Simulation summary

amorphous In-Ga-Zn oxide (In:Ga:Zn = 5:1:3), O atom (bonded to 4 In and 1 Zn at 2.03 to 2.49 Å), defect-free, quenched sample 6 | LAK on r2SCAN geometries (remark: such values missed their lab check; a learned potential made the glass) | C_Q(¹⁷O) -2.15 MHz
amorphous 1:4:1 indium-gallium-zinc oxide, O atom (bonded to 3 Ga; to 3 Ga and 1 Zn without the defect; 2.86 Å from the defect) at interstitial H (charge -1; as a hydroxyl; nearest metals Ga at 2.4 Å, Zn at 2.5 Å, Ga at 2.8 Å, In at 2.8 Å and Zn at 3.0 Å) | HSE06 on r2SCAN geometries (remark: such values missed their lab check; a learned potential made the glass; metals trap two of the electrons, and in HSE06 such forms are almost never as stable as charge +1) | C_Q(¹⁷O) 5.43 MHz
amorphous In-Ga oxide (In:Ga = 1:5), O atom (bonded to 1 In and 2 Ga; 3.54 Å from the defect) at an O vacancy holding one H (charge -1; as H on metal; the missing O was bonded to 1 In and 2 Ga; nearest metals Ga at 1.4 Å, Ga at 1.6 Å, In at 2.4 Å, Ga at 2.9 Å and Ga at 3.4 Å) | HSE06 on r2SCAN geometries (remark: such values missed their lab check; a learned potential made the glass; metals trap two of the electrons, and in HSE06 such forms are almost never as stable as charge +1; the sign means little, as η is near 1) | C_Q(¹⁷O) 5.28 MHz
amorphous 2:3:1 indium-gallium-zinc oxide, O atom (bonded to 1 In and 2 Ga; 2.75 Å from the defect) at an O vacancy holding one H (charge -1; as H on metal; the missing O was bonded to 2 In, 1 Ga and 1 Zn; nearest metals In at 1.7 Å, Zn at 2.2 Å, Ga at 2.3 Å, In at 3.1 Å and Ga at 3.4 Å) | LAK on r2SCAN geometries (remark: such values missed their lab check; a learned potential made the glass; it may ionize in a larger cell; metals trap two of the electrons, and in HSE06 such forms are almost never as stable as charge +1) | C_Q(¹⁷O) 4.82 MHz
amorphous Ga-Zn mixed oxide with a molar Ga-to-Zn ratio of 5:1, O atom (bonded to 3 Ga at 1.85 to 1.91 Å) (the higher in coupling of 2 such), defect-free quenched configuration #6 | r2SCAN with semicore states (remark: such values missed their lab check; a learned potential made the glass) | C_Q(¹⁷O) 6.40 MHz
amorphous In-Ga mixed oxide with a molar In-to-Ga ratio of 1:2, O atom (bonded to 3 Ga; 3.59 Å from the defect) at an O vacancy (charge +2; the missing O was bonded to 1 In and 2 Ga; nearest metals Ga at 2.0 Å, Ga at 2.3 Å, In at 2.5 Å, Ga at 2.9 Å and Ga at 3.1 Å) | r²SCAN (remark: such values missed their lab check; a learned potential made the glass; the sign means little, as η is near 1) | C_Q(¹⁷O) 5.24 MHz | electric-field-gradient (EFG) asymmetry η 0.90
amorphous 3:2:1 indium-gallium-zinc oxide, O atom (bonded to 1 In, 1 Ga and 1 Zn; 3.30 Å from the defect) at an O vacancy (charge 0; the missing O was bonded to 1 In, 1 Ga and 1 Zn; nearest metals In at 1.8 Å, Ga at 2.5 Å, Zn at 2.6 Å, Zn at 2.7 Å and In at 3.3 Å) | r²SCAN (remark: such values missed their lab check; a learned potential made the glass; it may ionize in a larger cell) | C_Q(¹⁷O) 4.47 MHz | electric-field-gradient (EFG) asymmetry η 0.69
amorphous 4:1:1 indium-gallium-zinc oxide, O atom (bonded to 2 In and 1 Ga; 3.93 Å from the defect) at an O vacancy (charge 0; the missing O was bonded to 2 In and 1 Ga; nearest metals In at 1.3 Å, In at 1.9 Å, Ga at 2.6 Å, Zn at 3.1 Å and In at 3.9 Å) | r²SCAN (remark: such values missed their lab check; a learned potential made the glass; the sign means little, as η is near 1) | C_Q(¹⁷O) 3.15 MHz | electric-field-gradient (EFG) asymmetry η 0.97
amorphous 1:1:2 indium-gallium-zinc oxide, O atom (neighbours Zn at 1.91 Å (which has 4 O), Zn at 1.96 Å (5 O), Zn at 2.03 Å (4 O), Zn at 2.05 Å (4 O); 2.58 Å from the defect) at interstitial H (charge -1; as H on metal; nearest metals Zn at 1.8 Å, Zn at 1.8 Å, Zn at 2.5 Å, Zn at 2.7 Å and In at 3.0 Å) | r²SCAN (remark: such values missed their lab check; a learned potential made the glass; usually not the lowest form at this charge; the sign means little, as η is near 1) | C_Q(¹⁷O) 1.82 MHz | electric-field-gradient (EFG) asymmetry η 0.96
amorphous Ga-Zn mixed oxide with a molar Ga-to-Zn ratio of 2:1, O atom (bonded to 2 Ga and 1 Zn at 1.80 to 2.10 Å) (the lower in coupling of 2 such), defect-free quenched configuration #7 | r2SCAN with semicore states (remark: such values missed their lab check; a learned potential made the glass; the sign means little, as η is near 1) | C_Q(¹⁷O) -4.86 MHz
amorphous In-Zn mixed oxide with a molar In-to-Zn ratio of 1:1, O atom (bonded to 3 In and 1 Zn at 2.02 to 2.24 Å), defect-free quenched configuration #6 | r2SCAN with semicore states (remark: such values missed their lab check; a learned potential made the glass) | C_Q(¹⁷O) 2.32 MHz
amorphous 1:2:1 indium-gallium-zinc oxide, O atom (bonded to 2 Ga and 1 Zn; to 2 Ga and 2 Zn without the defect; 2.77 Å from the defect) at interstitial H (charge -1; as H on metal; nearest metals Ga at 1.6 Å, Zn at 2.2 Å, Zn at 2.6 Å, Ga at 3.1 Å and Ga at 3.2 Å) | HSE06 on r2SCAN geometries (remark: such values missed their lab check; a learned potential made the glass; usually not the lowest form at this charge; includes a lasting rearrangement of the glass) | C_Q(¹⁷O) -4.60 MHz
amorphous Ga-Zn mixed oxide with a molar Ga-to-Zn ratio of 1:2, O atom (bonded to 4 Zn; 3.83 Å from the defect) at interstitial H (charge +1; as a hydroxyl; nearest metals Ga at 2.4 Å, Zn at 2.4 Å, Zn at 2.5 Å, Zn at 2.9 Å and Zn at 3.0 Å) | r²SCAN (remark: such values missed their lab check; a learned potential made the glass; includes a lasting rearrangement of the glass) | C_Q(¹⁷O) 1.63 MHz | electric-field-gradient (EFG) asymmetry η 0.53
amorphous In-Ga mixed oxide with a molar In-to-Ga ratio of 3:1, O atom (bonded to 3 In and 1 Ga at 1.97 to 2.26 Å), defect-free quenched configuration #5 | LAK on r2SCAN geometries (remark: such values missed their lab check; a learned potential made the glass) | C_Q(¹⁷O) 1.72 MHz
amorphous 1:3:6 indium-gallium-zinc oxide, O atom (bonded to 1 Ga and 3 Zn; 3.59 Å from the defect) at interstitial H (charge -1; as a hydroxyl; nearest metals Zn at 2.6 Å, Zn at 2.6 Å, Zn at 2.6 Å, Ga at 2.7 Å and Zn at 2.7 Å) | HSE06 on r2SCAN geometries (remark: such values missed their lab check; a learned potential made the glass; metals trap two of the electrons, and in HSE06 such forms are almost never as stable as charge +1; includes a lasting rearrangement of the glass) | C_Q(¹⁷O) -2.04 MHz
amorphous Ga-Zn mixed oxide with a molar Ga-to-Zn ratio of 1:1, O atom (bonded to 1 Ga and 3 Zn; 3.36 Å from the defect) at an O vacancy holding two H (charge +2; as one H on metal and a hydroxyl; the missing O was bonded to 1 Ga and 2 Zn; nearest metals Ga at 1.7 Å, Zn at 2.1 Å, Zn at 2.1 Å, Zn at 2.9 Å and Zn at 3.8 Å) | r²SCAN (remark: such values missed their lab check; a learned potential made the glass) | C_Q(¹⁷O) 3.22 MHz | electric-field-gradient (EFG) asymmetry η 0.21
amorphous In-Ga mixed oxide with a molar In-to-Ga ratio of 2:1, O atom (bonded to 2 In and 2 Ga; 2.91 Å from the defect) at an O vacancy holding one H (charge -1; as H on metal; the missing O was bonded to 1 In and 2 Ga; nearest metals Ga at 1.7 Å, Ga at 1.9 Å, In at 1.9 Å, In at 3.2 Å and In at 3.3 Å) | HSE06 on r2SCAN geometries (remark: such values missed their lab check; a learned potential made the glass; it may ionize in a larger cell; metals trap two of the electrons, and in HSE06 such forms are almost never as stable as charge +1) | C_Q(¹⁷O) 1.89 MHz
amorphous In-Zn mixed oxide with a molar In-to-Zn ratio of 1:5, O atom (bonded to 4 Zn; 3.18 Å from the defect) at interstitial H (charge -1; as H on metal; nearest metals Zn at 1.7 Å, Zn at 1.7 Å, Zn at 1.9 Å, Zn at 3.1 Å and Zn at 3.2 Å) | LAK on r2SCAN geometries (remark: such values missed their lab check; a learned potential made the glass; usually not the lowest form at this charge; the sign means little, as η is near 1) | C_Q(¹⁷O) -2.96 MHz
amorphous In-Zn mixed oxide with a molar In-to-Zn ratio of 1:3, O atom (bonded to 1 In and 3 Zn; 2.17 Å from the defect) at an O vacancy holding two H (charge +2; as one H on metal and a hydroxyl; the missing O was bonded to 1 In and 3 Zn; nearest metals In at 1.9 Å, Zn at 2.2 Å, Zn at 2.2 Å, Zn at 2.3 Å and In at 3.3 Å) | HSE06 on r2SCAN geometries (remark: such values missed their lab check; a learned potential made the glass) | C_Q(¹⁷O) -2.09 MHz
amorphous 3:1:1 indium-gallium-zinc oxide, O atom (bonded to 1 In and 3 Zn; 3.63 Å from the defect) at interstitial H (charge -1; as a hydroxyl; nearest metals Ga at 2.4 Å, Ga at 2.4 Å, In at 3.0 Å, In at 3.0 Å and Zn at 3.3 Å) | r²SCAN (remark: such values missed their lab check; a learned potential made the glass; metals trap two of the electrons, and in HSE06 such forms are almost never as stable as charge +1; includes a lasting rearrangement of the glass) | C_Q(¹⁷O) -1.59 MHz | electric-field-gradient (EFG) asymmetry η 0.51
amorphous In-Zn mixed oxide with a molar In-to-Zn ratio of 5:1, O atom (bonded to 3 In and 1 Zn; 3.70 Å from the defect) at interstitial H (charge +1; as a hydroxyl; nearest metals In at 2.6 Å, In at 2.6 Å, In at 2.6 Å, In at 2.8 Å and In at 3.4 Å) | r²SCAN (remark: such values missed their lab check; a learned potential made the glass) | C_Q(¹⁷O) 2.11 MHz | electric-field-gradient (EFG) asymmetry η 0.60
amorphous In-Zn mixed oxide with a molar In-to-Zn ratio of 1:2, O atom (bonded to 2 In and 2 Zn; to 2 In and 3 Zn without the defect; 3.44 Å from the defect) at an O vacancy holding two H (charge +2; as one H on metal and a hydroxyl; the missing O was bonded to 2 In and 2 Zn; nearest metals In at 2.1 Å, Zn at 2.1 Å, Zn at 2.4 Å, In at 2.8 Å and Zn at 3.0 Å) | HSE06 on r2SCAN geometries (remark: such values missed their lab check; a learned potential made the glass) | C_Q(¹⁷O) 1.53 MHz
amorphous Ga2O3, O atom (bonded to 3 Ga; 2.57 Å from the defect) at an O vacancy holding two H (charge 0; as two H on metals; the missing O was bonded to 3 Ga; nearest metals Ga at 1.8 Å, Ga at 1.9 Å, Ga at 2.0 Å, Ga at 2.8 Å and Ga at 3.2 Å) | r²SCAN (remark: such values missed their lab check; a learned potential made the glass) | C_Q(¹⁷O) 3.26 MHz | electric-field-gradient (EFG) asymmetry η 0.29
amorphous In2O3, O atom (bonded to 3 In; 3.41 Å from the defect) at interstitial H (charge -1; as H on metal; nearest metals In at 1.7 Å, In at 3.1 Å, In at 3.1 Å, In at 3.2 Å and In at 3.5 Å) | HSE06 on r2SCAN geometries (remark: such values missed their lab check; a learned potential made the glass; usually not the lowest form at this charge; includes a lasting rearrangement of the glass) | C_Q(¹⁷O) 4.92 MHz